Simulation summary

formula & space group & functional & result \\
\hline
Bi1 Mn1 O6 Sb1 Sr1 & Pc, No. 7 & r2SCAN+U & magnitude of the Mn spin magnetic moment with spin-orbit coupling 4.19 μB \\
Br6 K1 Li1 U1 & P-31c, No. 163 & r2SCAN+U & magnitude of the U spin magnetic moment with spin-orbit coupling 1.85 μB; total spin magnetization with SOC 1.90 μB per formula unit \\
Na2CeSnCl8 & P2/m & r2SCAN+rVV10 & magnitude of the Ce spin magnetic moment with spin-orbit coupling 0.71 μB; total spin magnetization with SOC 0.62 μB per formula unit \\
Co2 Hf2 Ni5 & C2/m, No. 12 & r²SCAN & magnitude of the Co spin magnetic moment with spin-orbit coupling 1.61 μB \\